Calculated properties

Crystal & Space group & System & Functional & Remark & Result \\
\hline
CsCl-type LaAg & Pm$\bar{3}$m & - & optB88-vdW & - & mean density of states in a window of roughly ±0.4 eV centred on E$_{F}$ 1.172 states/eV per atom \\
Mg3YCu8 & Cm & neutral Cu vacancy (site 2 of 4), 36-atom cell & HSE06 & - & mean density of states in a window of roughly ±0.4 eV centred on E$_{F}$ 0.384 states/eV per atom \\
monoclinic In$_{5}$Sn$_{6}$ & C2/m & - & PBEsol & - & mean density of states in a window of roughly ±0.4 eV centred on E$_{F}$ 0.493 states/eV per atom \\
rhombohedral CaCu$_{3}$S$_{3}$ & R$\bar{3}$ & neutral native S interstitial (S$_{\mathrm{i}}$), 28 atoms/cell & PBEsol & - & mean density of states in a window of roughly ±0.4 eV centred on E$_{F}$ 0.527 states/eV per atom \\
MgZr3N & Pm-3m & Bi substituting for Zr, 1 in 24 & r²SCAN+SOC & - & mean density of states in a window of roughly ±0.4 eV centred on E$_{F}$ 0.592 states/eV per atom \\
L12 TiPd3 & Pm-3m & Li substituting for Pd, 1 in 24 & r²SCAN+SOC & - & mean density of states in a window of roughly ±0.4 eV centred on E$_{F}$ 0.924 states/eV per atom \\
tetragonal ZrFeNiSi$_{2}$ & I$\bar{4}$m2 & neutral vacant Fe site (Va$_{\mathrm{Fe}}$), 25 atoms/cell & HSE06 & - & mean density of states in a window of roughly ±0.4 eV centred on E$_{F}$ 0.294 states/eV per atom \\
monoclinic In$_{5}$Sn$_{2}$Bi$_{4}$ & P2/m & neutral Bi-on-Sn antisite (Bi$_{\mathrm{Sn}}$), 33 atoms/cell & PBEsol & - & mean density of states in a window of roughly ±0.4 eV centred on E$_{F}$ 0.490 states/eV per atom \\
rhombohedral Hf$_{2}$Ti$_{3}$Al$_{2}$C$_{3}$ & R3m & neutral vacant Hf site (Va$_{\mathrm{Hf}}$) (6-fold site), 40 atoms/cell & v2-sregTM & - & mean density of states in a window of roughly ±0.4 eV centred on E$_{F}$ 0.397 states/eV per atom \\
La2Pt4Ga3Si & C222 & - & PBEsol & - & mean density of states in a window of roughly ±0.4 eV centred on E$_{F}$ 0.528 states/eV per atom \\
monoclinic Ca$_{2}$Pd$_{2}$Zn & C2/m & - & PBEsol & - & mean density of states in a window of roughly ±0.4 eV centred on E$_{F}$ 0.403 states/eV per atom \\
cubic AuIn$_{2}$ & Fm$\bar{3}$m & substitutional Mg impurity at the In site (Mg$_{\mathrm{In}}$), 1 of 16 replaced & PBEsol & doubtful & mean density of states in a window of roughly ±0.4 eV centred on E$_{F}$ 0.314 states/eV per atom \\
HfNbO4 & P-421m & neutral Nb vacancy, 24-atom cell & WC & doubtful: a missing or small moment may come from starting with too little spin, or none & mean density of states in a window of roughly ±0.4 eV centred on E$_{F}$ 0.361 states/eV per atom \\
trigonal Ti$_{10}$Si$_{7}$ & P$\bar{3}$1m & substitutional Al impurity at the Si site (Al$_{\mathrm{Si}}$) (12-fold site), 1 of 14 replaced & HSE12s & - & mean density of states in a window of roughly ±0.4 eV centred on E$_{F}$ 0.556 states/eV per atom \\
B2 PdCu & Pm$\bar{3}$m & substitutional Ag impurity at the Pd site (Ag$_{\mathrm{Pd}}$), 1 of 16 replaced & r²SCAN+SOC & - & mean density of states in a window of roughly ±0.4 eV centred on E$_{F}$ 0.693 states/eV per atom \\
trigonal Fe$_{3}$Co$_{3}$Ni$_{4}$ & P3m1 & substitutional Zn impurity at the Co site (Zn$_{\mathrm{Co}}$) (next to 6 Co, 3 Fe and 3 Ni), 16.7% Zn doping & r²SCAN & - & mean density of states in a window of roughly ±0.4 eV centred on E$_{F}$ 0.768 states/eV per atom; spin polarisation of the electronic states near the Fermi level -62.99 %; total magnetization of the cell 30.54 μB; maximum site-projected spin moment 2.841 μB \\
BaPd2GeAs & I4/mmm & neutral Ge-on-As antisite, 30-atom cell & HSE06 & - & mean density of states in a window of roughly ±0.4 eV centred on E$_{F}$ 0.332 states/eV per atom \\
monoclinic Ba$_{2}$Pd$_{6}$BAs & C2/m & - & HSE06 & - & mean density of states in a window of roughly ±0.4 eV centred on E$_{F}$ 0.387 states/eV per atom \\
tetragonal LaIr$_{4}$B$_{4}$ & P4$_{2}$/n & neutral vacant Ir site (Va$_{\mathrm{Ir}}$), 36 atoms/cell & HSE06 & - & mean density of states in a window of roughly ±0.4 eV centred on E$_{F}$ 0.249 states/eV per atom \\
orthorhombic MgV$_{2}$O$_{4}$ & Imma & substitutional Sb impurity at the Mg site (Sb$_{\mathrm{Mg}}$), 1 of 4 replaced & HSE06 & - & mean density of states in a window of roughly ±0.4 eV centred on E$_{F}$ 0.085 states/eV per atom; spin polarisation of the electronic states near the Fermi level 99.59 %; total magnetization of the cell 17 μB; maximum site-projected spin moment 1.861 μB \\
monoclinic Sn$_{6}$Se$_{3}$S$_{2}$ & C2/m & - & r²SCAN-L & - & mean density of states in a window of roughly ±0.4 eV centred on E$_{F}$ 0.320 states/eV per atom \\
tetragonal SrRu$_{2}$BGe$_{2}$ & P4/mmm & - & optB88-vdW & - & mean density of states in a window of roughly ±0.4 eV centred on E$_{F}$ 0.423 states/eV per atom \\
Ca6AuAg & I4/mmm & - & LDA & - & mean density of states in a window of roughly ±0.4 eV centred on E$_{F}$ 0.925 states/eV per atom \\
monoclinic Hf$_{3}$Zr$_{2}$C$_{3}$N$_{2}$ & Cm & substitutional S impurity at the C site (S$_{\mathrm{C}}$) (site 1 of 3), 1 of 9 replaced & HSE12+SOC & - & mean density of states in a window of roughly ±0.4 eV centred on E$_{F}$ 0.150 states/eV per atom \\